We ran GFN1-xTB (tight binding) on B5P3As2 [R3m] (+3% equibiaxial strain in (0001)) and found that its electron effective mass is 0.46 electron masses. We ran DFT-r2SCAN on BaSrZr2O6 [Amm2] (-1.2% [001] uniaxial strain) (remark: doubtful) and found that its electron effective mass is 0.51 electron masses. When GeSn3Si2N8 [C2] is calculated with DFT-PBE, the electron effective mass is 0.22 electron masses. We ran DFT-PBE on K2Te [Fm-3m] and found that its electron effective mass is 0.30 electron masses. We ran SCAN on SnGeS2 [Cmc2_1] and found that its electron effective mass is 0.29 electron masses. We ran TASK on HgZnSe2 [P6_3mc] and found that its electron effective mass is 0.08 electron masses. When B4N3P [Cm] (+0.75% equibiaxial strain in (001)) is calculated with DFT-PBE, the electron effective mass is 0.44 electron masses. When K4CdP2 [R-3m] (+1.6% [11-20] uniaxial strain) is calculated with DFT-r2SCAN, the electron effective mass is 0.29 electron masses. When Zn2SSe [P3m1] (+1% equibiaxial strain in (0001)) is calculated with LDA (VWN), the electron effective mass is 0.11 electron masses. When Sr2ScTaO6 [Amm2] (+5.4% [001]/[100] shear strain) is calculated with DFT-PBEsol (remark: doubtful: the cell may not be fully relaxed), the electron effective mass is 0.42 electron masses. We ran DFT-PBEsol on Ag2InGaO4 [P2/m] and found that its electron effective mass is 0.31 electron masses. When Na2Cu2SeTe [P4mm] is calculated with r²SCAN+rVV10, the electron effective mass is 0.13 electron masses. When Ni4SiGeO8 [F-43m] is calculated with DFT (LDA) (remark: doubtful: the gap is so narrow that the bands may be inverted), the electron effective mass is 0.62 electron masses. We ran DFT-PBE on HfTi3O8 [Cm] and found that its electron effective mass is 0.74 electron masses. When a sheet of W2Se3Te (+0.8% biaxial strain in its plane) is calculated with WC, the electron effective mass is 0.35 electron masses. When Al8AsPSb6 [Amm2] is calculated with DFT (LDA), the electron effective mass is 0.16 electron masses.